Simulation summary

Q: What does r2SCAN+rVV10 give for KEuGeS4 [P21, monoclinic] (remark: the magnetic order is undecided)?
A: The largest atomic moment is 6.35 μB, the magnetisation is 0.39 T, the size of the spin polarisation at Fermi level is 95 % and the lead of parallel spins over the best other order is 1 meV per magnetic atom.

Q: What does r²SCAN give for NiFe2NbO6 [R3, rhombohedral]?
A: The largest atomic moment is 3.69 μB, the magnetisation is 0.78 T and the lead of parallel spins over the best other order is -69 meV per magnetic atom.

Task: estimate the r2SCAN+U result for perovskite RbMnF3 [Pm-3m].
Answer: largest atomic moment 4.26 μB, magnetisation 0.00 T and lead of parallel spins over the best other order -29 meV per magnetic atom

Task: estimate the r²SCAN result for NaCr4VS8 [Cm, monoclinic].
Answer: largest atomic moment 2.72 μB and magnetisation 0.00 T

Q: What does r²SCAN give for AgSrF4 [I4/mcm]?
A: The largest atomic moment is 0.58 μB, the magnetisation is 0.00 T and the lead of parallel spins over the best other order is -3 meV per magnetic atom.

Task: estimate the r²SCAN result for Sr2CuCrO3S [P4/nmm, tetragonal].
Answer: largest atomic moment 2.23 μB, magnetisation 0.00 T and lead of parallel spins over the best other order -11 meV per magnetic atom

Task: estimate the r²SCAN result for VTe2 [R3m].
Answer: largest atomic moment 1.25 μB, magnetisation 0.00 T and lead of parallel spins over the best other order -2 meV per magnetic atom

Q: What does r²SCAN give for BaMn3CuAs3 [Cmmm, orthorhombic]?
A: The largest atomic moment is 3.95 μB, the magnetisation is 0.00 T and the lead of parallel spins over the best other order is -364 meV per magnetic atom.